## beta-tungsten diphosphide
DFT (r2SCAN) results
density of states within about 0.2 eV of the Fermi level: 0.166 states/eV per atom

## Heusler GdCu$_2$In
DFT (r2SCAN) results
density of states within about 0.2 eV of the Fermi level: 0.334 states/eV per atom
mean Fermi velocity: 6.799 10⁵ m/s
spin polarisation near the Fermi level: -21.75 %
largest spin moment on one atom: 7.105 μB

## Zr$_2$CoIr$_3$In$_2$ in C222, orthorhombic, +2% biaxial strain in the (010) plane
DFT (r2SCAN) results
density of states within about 0.2 eV of the Fermi level: 0.377 states/eV per atom
energy relative to the unstrained cell: 9.805 meV/atom
mean in-plane stress, positive in tension: 4.315 GPa

## TiNbRu$_3$Ga in Amm2, orthorhombic
vdW-DF2 results
density of states within about 0.2 eV of the Fermi level: 0.238 states/eV per atom